Computed values

RPBE//r²SCAN+rVV10 gives the reaction MoO2(acac)2 → C10H13MoO6* + H* (by C-H scission, on the surface's metal atoms; MoO2(acac)2 = bis(acetylacetonato)dioxomolybdenum) on bare cubic TaN(100), distorted (A = 1.54 nm² per cell) (remark: not checked against measurements; a structure isn't fully relaxed; its electronic state is in doubt; other bonds change too; the ideal slab's distortion is peculiar to this cell) a reaction energy (from the separated reactants to the adsorbed products) of -3.59 eV.

rev-vdW-DF2//r²SCAN+rVV10 gives the reaction HfCp(NMe2)3 → Hf(C5H5)(NMe2)2* + NMe2* (HfCp(NMe2)3 = (cyclopentadienyl)tris(dimethylamido)hafnium) at a full inhibitor layer of butyl(dimethylamino)dimethylsilane (bound by SiMe2(nBu)(NMe2) → SiC8H20N* + ½ H2; 1.9 per nm²) on bare Ru(0001) slab (A = 1.57 nm² per cell) (remark: not checked against measurements; a product has no bond to the surface, and might desorb; other bonds change too; the inhibitors move aside, over an unknown barrier) a reaction energy (from the separated reactants to the adsorbed products) of 0.75 eV.

rev-vdW-DF2//r²SCAN+rVV10 predicts that the reaction RuO4 → RuO3* + O* at a full inhibitor layer of acetic acid (bound by AcOH → C2H3O2* + ½ H2; 5.6 per nm²), less one molecule per cell, on clean (100)-oriented TiN surface (A = 1.78 nm² per cell) (remark: not checked against measurements; its electronic state is in doubt) has a reaction energy (from the separated reactants to the adsorbed products) of -3.65 eV.

HSE06-D3(BJ)//r²SCAN+rVV10 gives the reaction SiMe2(C2H4CF3)(NMe2) → SiMe2(C2H4CF3)* + NMe2* (SiMe2(C2H4CF3)(NMe2) = (dimethylamino)dimethyl(3,3,3-trifluoropropyl)silane) on amorphous HfO2 surface with an OH density of 6.7 nm⁻² (A = 1.19 nm² per cell) (remark: not checked against measurements; one patch of a glass that a learned potential made; other bonds change too) a reaction energy (from the separated reactants to the adsorbed products) of -0.69 eV.

r²SCAN+rVV10 gives the reaction Ru(EtCp)* + H2 → RuH(EtCp)* + H* (with that H on an atom that held the fragment) on amorphous SiO2 (4.1 OH per nm²) after chemisorption of (ethylcyclopentadienyl)(pyrrolyl)ruthenium as O-Ru(EtCp)* at O-H* sites with release of pyrrole (A = 1.45 nm² per cell) (remark: not checked against measurements; one patch of a glass that a learned potential made; the precursor's own reaction is doubtful; the slab has a lower form) a reaction energy (from the separated reactants to the adsorbed products) of 0.47 eV.

optB88-vdW//r²SCAN+rVV10 gives the reaction MoO2Cl2 → MoO2Cl* + Cl* at a full inhibitor layer of CF3C2H4SH (bound by CF3C2H4SH → C3H4SF3* + ½ H2; 5.9 per nm²), less one molecule per cell, on bare Mo(110) (1.54 nm² cell) (remark: not checked against measurements; the reference layer relaxed to a lower form) a reaction energy (from the separated reactants to the adsorbed products) of -2.41 eV.

rev-vdW-DF2//r²SCAN+rVV10 predicts that the reaction MoCp2H2 → MoH(C5H5)2* + H* (MoCp2H2 = bis(cyclopentadienyl)dihydridomolybdenum) at a full inhibitor layer of aniline (bound by aniline → C6H6N* + ½ H2; 2.7 per nm²) on bare W(110) (1.48 nm² cell) (remark: not checked against measurements; a spectator ligand has slipped on or left its metal; other bonds change too; the inhibitors move aside, over an unknown barrier) has a reaction energy (from the separated reactants to the adsorbed products) of 0.48 eV.

ωB97M-V//r²SCAN+rVV10 predicts that the reaction Hf(MeCp)2Me(OMe) → Hf(MeCp)2(OMe)* + Me* (Hf(MeCp)2Me(OMe) = methoxo(methyl)bis(methylcyclopentadienyl)hafnium) on non-crystalline Al2O3 with an areal fluorine density of 7.2 atoms nm⁻² (A = 2.22 nm² per cell) (remark: not checked against measurements; a structure isn't fully relaxed; one patch of a glass that a learned potential made; the slab has a lower form) has a reaction energy (from the separated reactants to the adsorbed products) of -1.42 eV.